First-principles data

When Cd substituting for Mn in KMnF3 (space group Pnma) (1 in 8) is calculated with PBEsol+DMFT (remark: not the ground state), the largest screened d-shell local moment in the paramagnetic phase is 4.917 μ_B and the maximum equal-time d-shell moment is 4.925 μ_B.
We ran PET-OMat-S (machine-learned potential) on the V_Co× defect (site 2 of 4) in TaNb2WCo8 (space group P3m1, #156) (36-atom cell, chemical potentials of the pure elements) and found that its E_f is 1.88 eV.
When the Sc2PdAu(110) surface (space group P4/mmm, #123) (thickness t = 4.7 Å) is calculated with DFT-PBEsol, the vacuum work function is 3.56 eV.
We ran DFT-PBEsol on Rh3InGaS2 (space group R-3m, #166) and found that its electronic DOS in a window of about ±0.4 eV centered on the Fermi energy is 0.404 states/eV per atom, its Voigt–Reuss–Hill shear modulus is 54.79 GPa, its aggregate Young's modulus Y (VRH) is 143.7 GPa, its single-crystal elastic constant C11 is 228.3 GPa, its single-crystal elastic constant C12 is 85.04 GPa and its single-crystal elastic constant C13 is 75.63 GPa.
We ran DFT-PBEsol on Ti2CoNi2Si4 (space group P3m1) and found that its electronic DOS in a window of about ±0.4 eV centered on the Fermi energy is 0.354 states/eV per atom.
When the BeZnTe2(010) surface (space group Pna21, #33) (thickness t = 12.4 Å) is calculated with DFT-r2SCAN, the surface energy is 0.32 J/m^2.
We ran DFT (LDA) on a neutral Ge-on-Al antisite (next to 11 Al and 1 Ge) in Al8Ge (space group I4/mmm) (27-atom cell, Ge-rich) (remark: doubtful: it includes the strain energy of another functional's geometry) and found that its E_f is 0.34 eV.
We ran DFT-PBEsol on the Pt_Pd defect in Nb6VPd (space group I4/mmm, #139) (1-in-4 replacement) and found that its substitution energy is -0.92 eV.
We ran sX-LDA on the SrPb2Te3(11-20) surface (space group P-3m1, #164) (thickness t = 11.5 Å) and found that its electron affinity is 3.66 eV.
We ran DFT-PBEsol on the (100) surface of Ni7Si3 (space group C2/m) (17.9 Å film) and found that its surface energy is 2.18 J/m^2.
When the ZrCoBC(100) surface (space group P4/nmm, #129) (thickness t = 6.7 Å) is calculated with SevenNet-0 (machine-learned potential), the surface energy is 2.29 J/m^2.
We ran HISS on the (110) surface of K2NaCrF6 (space group Fm-3m) (5.8 Å film) and found that its ionization potential (IP) is 7.95 eV.
We ran DFT-r2SCAN on Cu7IrAl8O16 (space group P2/m, #10) (far configuration) (remark: doubtful) and found that its M_tot per cell is 4 μ_B and its largest on-site spin moment is 0.859 μ_B.
We ran r²SCAN+rVV10 on In substituting for Cd (site 1 of 3) in Mg2Cd3ZnS6 (space group P3m1) (1 in 12) (remark: doubtful: the moment doesn't fit the electron count, so bands are partly filled on this k-mesh) and found that its M_tot per cell is 0.775 μ_B and its largest on-site spin moment is 0.163 μ_B.
We ran r²SCAN+rVV10 on CuTi2Bi3 (space group P-4m2, #115) and found that its electronic DOS in a window of about ±0.4 eV centered on the Fermi energy is 0.734 states/eV per atom.
When the W_Hf defect in ScHfPt4In2 (space group P-6m2, #187) (1-in-4 replacement) is calculated with DFT-PBEsol, the substitution energy is 3.34 eV.